Compound; Symmetry; Case; Functional; Remark; Result
GaInTe2 (11-20) surface; R-3m, No. 166; thickness t = 6.3 Å; DFT-PBE; -; calculated band gap 0.00 eV
PtPdGeSi; Pm; Ga substituting for Ge (site 2 of 2), 12.5% Ga; DFT-PBE; -; density of states within about 0.4 eV of the Fermi level 0.272 states/eV per atom
CdZn3Te2Se2; Cmm2, No. 35; -; DFT (LDA); doubtful: it includes the strain energy of another functional's geometry; formation energy -0.45 eV per atom
Ti4HfN5; R-3m, No. 166; -; PET-MAD-S 1.6 (machine-learned potential); -; formation energy -1.96 eV per atom